First-principles data

With rev-vdW-DF2, we obtain for the surface reaction CH$_{3}$OH* + Cl* ⟶ CH$_{3}$O* + HCl* on the Mo(110) slab (remark: not checked against measurements) an energy change of the surface reaction, each species adsorbed on its own of 0.91 eV. Calculations on the reaction CpH* → (Cp)* + H* on Ru(0001) with optB88-vdW//rev-vdW-DF2 (remark: not checked against measurements) yield an energy change of the surface reaction, each species adsorbed on its own of -0.63 eV.